Computed values

Q: What does HSE06+D3(BJ) give for a sheet of W2S3Te (C2/m) (1 layer) (remark: doubtful)?
A: The electron affinity is 4.12 eV.

Q: What does r²SCAN give for V_Ni^{×} (site 3 of 4) in Ni9Fe2Cr (P4/mmm, No. 123) (48 atoms/cell)?
A: The mean outward shift of the defect site's first shell of neighbours is -0.024 Å and the largest shift of a host atom is 0.061 Å.

Task: estimate the GGA-PBEsol result for ZnCoRuTa (F-43m, No. 216).
Answer: volume 13.4 Å³ per atom

Task: estimate the MACE-MPA-0 (machine-learned potential) result for V_Se^{×} (next to 1 Cd and 3 Mg) in Cd2Mg2Se3Te (Cm, No. 8) (32-atom supercell, referenced to the pure elements).
Answer: formation energy 3.63 eV

Task: estimate the r²SCAN result for a sheet of MnNi2S6 (C2/m) (2 layers).
Answer: largest spin moment on one atom 3.034 μB

Q: What does GGA-PBEsol give for Ta2PbBaO6 (P4/mmm, No. 123)?
A: The volume is 13.4 Å³ per atom.

Q: What does HSE give for a (001) film of Pd2Ni (about 12 Å thick ({110} on the underlying cubic axes), with Pt for the outermost Pd)?
A: The calculated band gap is 0.00 eV.

Task: estimate the B3LYP result for V_Be^{×} in Cu2BeI4 (I-42m, No. 121) (35 atoms/cell).
Answer: calculated widest gap near the Fermi level 3.155 eV and largest spin moment on one atom 0.171 μB

Q: What does MACE-MPA-0 (machine-learned potential) give for Mg2SbAsTe4Br2 (Cm)?
A: The shear modulus (Hill average) is 9.78 GPa, the Young's modulus (Hill average) is 24.16 GPa, the highest zone-centre vibration of the computed cell is 236.9 cm⁻¹, the energy of mixing from MgSbTe2Br and MgAsTe2Br in the C2/m structure is 1.942 meV/atom, the Poisson's ratio (Hill average) is 0.235 and the longitudinal speed of sound in a polycrystal is 2.490 km/s.

Q: What does TPSSh give for NpNa4O5 (I4/m, No. 87)?
A: The calculated gap between filled and empty levels is 2.968 eV and the largest spin moment on one atom is 1.209 μB.

Q: What does r²SCAN give for the (100) surface of Ta2RuPt (I4/mmm) (8.1 Å film)?
A: The density of states within about 0.2 eV of the Fermi level is 0.950 states/eV per atom.

Task: estimate the HSE result for V_C^{×} (site 2 of 5) in WNb2Zr2C5 (Cm, No. 8) (30 atoms/cell).
Answer: density of states within about 0.4 eV of the Fermi level 0.251 states/eV per atom

Task: estimate the DFT-LDA result for Mn substituting for W in WAl5 (P6322) (1 in 6).
Answer: density of states within about 0.4 eV of the Fermi level 0.221 states/eV per atom

Task: estimate the GGA-PBEsol result for a (101)-oriented surface of W2Ti (I4/mmm, No. 139) (11.9 Å slab).
Answer: surface energy 3.32 J/m²

Q: What does DFT-LDA give for SnSiS2Te2 (P2_1, No. 4)?
A: The formation energy is -0.26 eV per atom.

Task: estimate the HSEsol result for a (100)-oriented surface of RhLaMgGe2 (I-4m2, No. 119) (8.3 Å slab).
Answer: calculated band gap 0.00 eV